Computed values

TaN(10-11) surface reaction Ta(NH)Br5* → Ta(NH)Br4* + Br* (ε phase, N-terminated slab); rev-vdW-DF2; breaking Ta-Br bond distance at the TS: 3.17 Å; modulus of the imaginary harmonic frequency of the transition structure on a rigid slab: 50 cm-1; net adsorbate charge at the transition state from Bader analysis: -1.64 e; ZPE difference between transition state and initial state: 0.00 eV